- Li2CaPbBr6 (R3): LDA (remark: doubtful: it includes the strain energy of another functional's geometry) formation energy -1.74 eV per atom
- hexagonal Ba3 La1 (P-6m2, hexagonal): r2SCAN formation energy 0.13 eV per atom
- SrPtSn2Si (I4mm): PET-OMat-S (machine-learned potential) formation energy -0.60 eV per atom
- trigonal Mg1 Se3 Sn2 (P-3m1, trigonal): r2SCAN formation energy -0.71 eV per atom
- rhombohedral ordered Rb0.5K0.5F (R-3m, rhombohedral): PET-MAD-S 1.6 (machine-learned potential) formation energy -2.93 eV per atom
- orthorhombic Ag3 Se2 Ta1 Te2 (Cmm2, orthorhombic): PET-MAD-S 1.6 (machine-learned potential) formation energy -0.37 eV per atom
- cubic Au1 Pd6 Pt1 (Fm-3m, cubic): PBEsol formation energy -0.03 eV per atom
- tetragonal As1 Ca2 Mg1 N1 (P4/mmm, tetragonal): LDA formation energy -1.16 eV per atom
- rhombohedral Br1 F1 I1 Sc1 (R3m, rhombohedral): r2SCAN+rVV10 (remark: doubtful: it includes the strain energy of another functional's geometry) formation energy -2.60 eV per atom
- trigonal Ag1 F6 Ga1 Tl2 (P-3m1, trigonal): LDA (remark: doubtful: it includes the strain energy of another functional's geometry) formation energy -2.01 eV per atom
- In4NP2As (Pm): MACE-MPA-0 (machine-learned potential) formation energy -0.10 eV per atom
- orthorhombic Al3 Ni2 Pt1 (Cmmm, orthorhombic): PBEsol formation energy -0.76 eV per atom
- hexagonal Ti1 Zn1 (P-6m2, hexagonal): MACE-MPA-0 (machine-learned potential) formation energy -0.02 eV per atom
- cubic Lu2 Se7 Zr2 (Fd-3m, cubic): LDA formation energy -1.25 eV per atom
- In3Ga2As4P (R3m): r2SCAN+rVV10 (remark: doubtful: it includes the strain energy of another functional's geometry) formation energy -0.36 eV per atom
- LaAgO3 (Ama2): LDA formation energy -2.18 eV per atom
- hexagonal Hf1 Mg2 Zn6 (P6/mmm, hexagonal): vdW-DF formation energy -0.21 eV per atom
- orthorhombic ordered BaS0.2Se0.8 (Immm, orthorhombic): AM05 (remark: doubtful: it includes the strain energy of another functional's geometry) formation energy -2.05 eV per atom
- cubic Cr1 Fe1 Ti2 (Fm-3m, cubic): MACE-MPA-0 (machine-learned potential) formation energy -0.16 eV per atom
- NbSi (Pnma): LDA formation energy -0.62 eV per atom
- trigonal Re1 S3 Se1 W1 (P3m1, trigonal): vdW-DF-cx (remark: doubtful: it includes the strain energy of another functional's geometry) formation energy -0.62 eV per atom
- hexagonal Hf1 Os1 P1 (P-62m, hexagonal): PBEsol formation energy -0.95 eV per atom
- cubic SrY2O4 (strontium yttrate) (Fd-3m, cubic): r2SCAN+rVV10 formation energy -3.66 eV per atom
- rhombohedral ordered Cd0.5Hg0.5Se0.25Te0.75 (R3m, rhombohedral): PET-OMAD-S (machine-learned potential) formation energy -0.29 eV per atom
- Cs2Cu2SSe (Amm2): r2SCAN formation energy -0.89 eV per atom
- TaIr4Al5 (P4/mmm): r2SCAN formation energy -0.89 eV per atom
- triclinic P1 Sb3 (P-1, triclinic): HSE06+D3(BJ) formation energy 0.09 eV per atom
- rhombohedral Na1 O3 Os1 (R-3c, rhombohedral): HSE06 formation energy -1.25 eV per atom
- trigonal Ag1 Cu2 Ru1 (P3m1, trigonal): PBEsol formation energy 0.29 eV per atom
- tetragonal Ge1 Hf1 Zr1 (P4/nmm, tetragonal): r2SCAN+D3(BJ)-ATM formation energy -0.66 eV per atom
- Ba5Sb2OTe (P4/mmm): MACE-MPA-0 (machine-learned potential) formation energy -1.57 eV per atom
- trigonal Al2 As2 Ga1 P1 (P3m1, trigonal): PBEsol formation energy -0.43 eV per atom